DFT results

Formula & Space group & Case & Functional & Remark & Result \\
\hline
splitting of CCHCCHCO* into co-products CHCCHC* and CO* on the (111) face of rhodium & - & - & rev-vdW-DF2 & not checked against measurements & energy change of the surface reaction, each species adsorbed on its own -0.57 eV \\
gaseous WS3 & - & name: tungsten trisulfide & binary-encounter-Bethe (BEB) theory on Hartree-Fock orbitals with an ωB97M-V threshold & not checked against measurements; Hartree-Fock's electronic state may differ from DFT's & total ionization cross section at an incident electron energy of 10 eV 0.245 Å²; total ionization cross section at an incident electron energy of 12 eV 1.27 Å²; total ionization cross section at an incident electron energy of 15 eV 3.90 Å²; total ionization cross section at an incident electron energy of 20 eV 7.89 Å²; total ionization cross section at an incident electron energy of 30 eV 12.4 Å²; total ionization cross section at an incident electron energy of 50 eV 15.4 Å² \\
F-covered SiO2(0001) (α-quartz, 9.7 F/nm²) & - & etch step (*O)SiF3 + HF(g) + H2O(g) → *OH + H2O(g) + SiF4(g) (HF breaking the last Si-O back bond, with H2O as the proton's relay; once the site has reacted with 1 HF), 1.44 nm² cell & r²SCAN+rVV10 & the saddle covers only a later part of the step & zero-point contribution to the activation barrier measured from the adsorbed reactant 0.05 eV; ZPE correction to E_TS (referenced to the separated reactants) 0.21 eV \\
Cl2 adsorbed on β-Si3N4(0001) with 6.0 F and 6.0 NH per nm² & - & coverage 0.67 per nm², intact & r²SCAN+rVV10 & - & shortest adsorbate-surface Cl(ads)···F(surf) contact (non-bonded) 2.79 Å; largest change in d(Cl–Cl) from the free to the adsorbed molecule 0.003 Å \\
O-covered cubic TaN(100) at a coverage of 20.8 O atoms/nm², starting from the clean surface & - & 0.77 nm² cell & r²SCAN+rVV10 & a rebuilt layer, which a real surface needn't reach; r2SCAN+rVV10's magnetism here may be an artefact; the slab may be too thin; the starting surface has a lower form & Φ 4.33 eV; change in work function from the unmodified surface 1.20 eV \\
aluminum (110) surface, bare before adsorption, with 13.3 × 10¹⁴ O atoms/cm² adsorbed & - & removal of one surface atom as Al(g), 0.90 nm² cell & rev-vdW-DF2//r²SCAN+rVV10 & not checked against measurements; a rebuilt layer, which a real surface needn't reach; an upper bound & ΔE_rem (minimum over sites found, any ligands supplied by the surface) 4.04 eV \\
otherwise H-saturated Si(110) & - & reaction CH3* + H* → CH4(g) (recombinative desorption) at two bonded surface atoms (Ge-CH3 and Ge-H), 1.25 nm² cell & rev-vdW-DF2//r²SCAN+rVV10 & r2SCAN+rVV10 missed its lab check on barriers & barrier height with respect to the start of the path 2.39 eV; backward barrier from the adsorbed products 1.74 eV \\
H-elimination step SiH2OCH(CH2N(CH3)2)(CH3)(ad) → SiHOCH(CH2N(CH3)2)(CH3)(ad) + H(ad) on the Ni termination of δ-Ni2Si(100) (axis convention b < a < c) & - & - & RPBE//rev-vdW-DF2 & not checked against measurements & energy change of the surface reaction, each species adsorbed on its own 0.27 eV \\
CdTe (cadmium telluride) & F-43m, cubic & I replacing Te at the coherent twin interface with (111) twin plane, a rotation twin, charge +1 & r2SCAN & not checked against measurements & dopant segregation energy at the site closest to the fault plane, taken from the side of the polar fault with the lower dopant energy, negative values meaning segregation is favored -0.006 eV \\
benzotriazole adsorbed on bare monoclinic ZrO2(-111) & - & coverage 0.75 per nm², intact & rev-vdW-DF2//r²SCAN+rVV10 & - & ΔE_ads (negative means binding) -1.50 eV \\
N-decorated O vacancy near the interface of amorphous Al2O3 on amorphous InGaZn4O7 & - & 0.2 Å into the amorphous Al2O3 from interface 1 & HSE06 & one site in one model & net spin moment of the cell at charge +3 2 μ_B; length of the shortest bond formed by the N atom, with O, charge state +3 1.236 Å; IAO-based partial atomic charge on N at total charge +3 -0.12 e; Hirshfeld spin population of the most spin-polarized atom, N, charge state +3 1.05 μ_B \\
TiC(001)/P4mm-KNbO3(001)/TiC(001) capacitor under short-circuit boundary conditions & - & 17 cation planes thick, ending in KO, rock-salt TiC strained to fit the film, abrupt single-domain model, at the interface that the polarization points toward & r²SCAN+rVV10 & not checked against measurements; the electrode is strained by up to 8.1% & number of contacts from film K to electrode C, normalized by interface area 25.4 per nm²; shortest K(film)–C(electrode) distance 3.30 Å; average contact length d_avg from potassium in the film to carbon in the electrode 3.30 Å \\
decomposition of surface-bound CHCHCHCHCHO to surface-bound CCHCHCHCHO and hydrogen adatom on Ni(111) & - & - & harmonic transition-state theory on rev-vdW-DF2 & this method missed its lab check on barriers & log10(k_f/s⁻¹) at 200 °C 8.0; log10(k_f/s⁻¹) at 300 °C 9.0; log10(k_f/s⁻¹) at 400 °C 9.8; common logarithm of the rate constant of the back reaction in s⁻¹ per site, at 300 °C and unit coverages 8.2 \\
gaseous Si(vinyl)Cl2 & - & name: dichloro(vinyl)silicon & ωB97X-D3(BJ) & - & Si–C distance (center to ligand) 1.849 Å; Si–Cl distance (center to ligand) 2.052 Å; minimum C-Si-Cl angle 109 deg; maximum C-Si-Cl angle 110 deg; chlorine–silicon–chlorine angle 109 deg \\
amorphous In-Ga-Zn oxide (In:Ga:Zn = 2:3:1) & - & Ga atom (bonded to 4 O; 3.17 Å from the defect) at interstitial H (charge +1; as a hydroxyl; nearest metals Ga at 2.4 Å, In at 2.6 Å, In at 2.9 Å, Zn at 3.0 Å and Ga at 3.1 Å) & r2SCAN & not checked against measurements; a learned potential made the glass; includes a lasting rearrangement of the glass; without the cell's charged background, about 0.2 eV higher per unit of positive charge; with the core hole its sign may differ & initial-state chemical shift of the Ga 1s binding energy from its mean in the defect-free film 0.16 eV; initial-state Ga 1s core-level shift (CLS) from the same atom's binding energy in the pristine structure -0.13 eV \\
5-layer stack of BN in Ab Ca Ac Ba Ab stacking & - & sites lettered from the bottom, anions in capitals & HSE06 on r²SCAN+rVV10 geometries & not checked against measurements & E_CBM(M) − E_vac (top side) -1.141 eV; contribution of layer 1 from the bottom to the conduction band minimum 12 %; contribution of layer 2 from the bottom to the conduction band minimum 36 %; contribution of layer 3 from the bottom to the conduction band minimum 33 %; contribution of layer 4 from the bottom to the conduction band minimum 16 %; contribution of layer 5 from the bottom to the conduction band minimum 3 % \\
WSi2 (tungsten silicide) & I4/mmm, tetragonal & N replacing Si at a stacking fault with (110) fault plane, with a shift of 1/4[1-11] & r2SCAN & not checked against measurements; a lower structure may be missing & E_seg at the site nearest the fault plane, negative for binding -0.730 eV \\
gas-phase reaction Si(OMe)3(OEt) → Si(OMe)3 + OEt & - & - & ωB97M(2)//PBE0-D3(BJ) & not checked against measurements & bond dissociation enthalpy, ΔH_298 521.4 kJ mol⁻¹ \\
3-atom Rh cluster on TiN(111), with a full layer of O in the places of the next N, and H on one O in three & - & lowest heaped or upright form & r²SCAN+rVV10 & an idealized termination & minimum Rh–Rh distance within the cluster 2.35 Å; distance to the nearest surface O atom 2.09 Å; Bader net charge on the supported cluster (positive = electron-deficient) 0.23 e; net Hirshfeld spin moment of the cluster 4.8 μ_B; energy to detach the cluster from the support with its shape held frozen (positive if bound) 2.33 eV \\
layered hexagonal (held flat) AlN with Sc on 16.7% of the cation sites & - & clamped to the wurtzite phase's (0001) plane at -3% biaxial strain, one quasi-random Al40Sc8N48 cell & HSE06 on r²SCAN+rVV10 geometries & this method missed its lab check & calculated E_g (counting any defect levels) 3.38 eV \\
pristine Si(100) in the p(2×2) asymmetric-dimer structure & - & band of the symmetric C-H stretch of CH3 bonded to C (4 modes per cell) at the reacting site after the step Hf(NEtMe)4 → Hf(NEtMe)3* + NEtMe*, 1.2 nm² cell & PBEsol & not checked against measurements; the product may have lower forms & out-of-plane IR intensity per cell 22 km/mol \\
isolated Ru atom on pristine Pnma-NiSi(010) (b < a, c) & - & - & RPBE & the same calculation in r2SCAN+rVV10 missed its lab check on barriers; probably depends on the cell's size; the thin slab distorts; the surface is metastable, as it has a lower form & surface migration energy by the hopping mechanism, easiest direction 1.765 eV; activation energy for adatom hopping in the second easiest direction 3.163 eV \\
third transition state for Ti–O bond cleavage in Ti(OH)2F-OTi(OH)3 (TiO2 cluster model) by HF in water & - & 3 further explicit waters, etchant at 1 mol/L, a path on which the metal first binds the new group; at this point: Ti-O breaks & ωB97M-V/SMD//B3LYP-D4 & - & Ti-O WBO (bond to leaving group) 0.04; intrinsic atomic orbital partial charge on the central titanium atom 1.59 e; IAO charge q(O) of the leaving atom -0.76 e \\
AlN with dual cation substitution by Mg (25%) and Ta (12.5%) in the layered-hexagonal (h-BN-type) phase, layers held planar & - & clamped to the wurtzite phase's (0001) plane at +1% biaxial strain, one quasi-random Al30Mg12Ta6N48 cell & PBEsol & the same calculation in HSE06 missed its lab check & calculated E_g (counting any defect levels) 0.69 eV \\
silyl-transfer reaction RhH(CO)4 + SiH4 → Rh(SiH3)(CO)4 + H2 in the gas phase & - & - & transition-state theory with Eckart tunneling on CCSD(T)//ωB97X-D3(BJ) & not checked against measurements; its basis overbinds saddles with such heavy atoms, so the barrier is probably too low & log10 of the high-pressure-limit rate constant (cm³ molecule⁻¹ s⁻¹) at 100 °C -43.8; log10 of the high-pressure-limit rate constant (cm³ molecule⁻¹ s⁻¹) at 200 °C -37.4; log10 of the high-pressure-limit rate constant (cm³ molecule⁻¹ s⁻¹) at 300 °C -33.1; log10 of the high-pressure-limit rate constant (cm³ molecule⁻¹ s⁻¹) at 400 °C -30.1 \\
aqueous conversion of [Cu(C3H6NO3)(H2O)2] (distorted seesaw, singlet, ligand bound by 1 alcohol OH and 1 amine N, protonated at coordinated alcohol O) to [Cu(C3H6NO3)(H2O)3] (tetrahedral, singlet, ligand bound by 1 amine N, protonated at alcohol O) & - & balanced by liquid water; ligand, in any protonation state: L-serinate & ωB97M-V/SMD//B3LYP-D4 with no outer waters & not checked against measurements; a structure keeps a stray imaginary mode & standard Gibbs energy difference (products − reactants) at 25 °C 15.7 kJ mol⁻¹ \\
Al-site W at the [1-10] symmetric tilt Σ3 (111) grain boundary in CsCl-type NiAl & - & one solute atom per 0.57 nm² & PBEsol & not checked against measurements & solute-induced change in the work of separation per solute atom in the Rice-Wang model, solute staying where cleavage leaves it (negative = embrittling) 1.82 eV \\
seventh transition state in the aqueous cleavage of the Si-N bond of Si(NH2)2(OH)-NHSiH3 (a cluster model of silicon nitride) by HF & - & 3 further explicit waters, etchant at 1 mol/L, associative path; at this point: Si-N breaks & B3LYP-D4/C-PCM & - & Si–N distance to the leaving group 2.511 Å; magnitude of the unstable-mode frequency 103 cm^-1 \\
gaseous acetaldehyde (MeCHO) & - & O atom (bonded to C), isolated molecule & HSE06 ΔSCF on r²SCAN+rVV10 geometries & - & O 1s BE (vs. E_vac, one-point calibration to experiment) 538.46 eV; ΔBE(O 1s) vs. gas-phase H2O (reference O bonded to 2 H) -1.44 eV \\
the gas-phase reaction LaCp2H → LaCp2 + H & - & - & a collision-limit estimate on ωB97M-V//PBE0-D3(BJ) & not checked against measurements & log10 of an upper bound on the high-pressure rate constant in s⁻¹ at 200 °C -17.3; log10 of an upper bound on the high-pressure rate constant in s⁻¹ at 300 °C -11.6; log10 of an upper bound on the high-pressure rate constant in s⁻¹ at 400 °C -7.5 \\
bare Cu(111) & - & one impact of a neutral 15 eV Ar atom, incident along the normal, aimed at a point 0.1 Å from the middle of the widest gap between the top atoms, on a line that passes 1.36 Å from Cu at the top and 1.47 Å from Cu at the top, slab at 0 K & r²SCAN molecular dynamics & one trajectory, not a mean & depth of the lowest point of the Ar trajectory below the topmost target atom (negative above it) -0.67 Å; shortest distance reached between the projectile and any copper atom 1.74 Å; maximum Cu recoil energy in the slab 3.07 eV \\
the reaction HCOOH* → HCOO* + H* on Ru(0001) precovered with 1.3 (EtCp) per nm² & - & 1.59 nm² cell & rev-vdW-DF2 & not checked against measurements & energy change of the surface reaction, each species adsorbed on its own -1.20 eV \\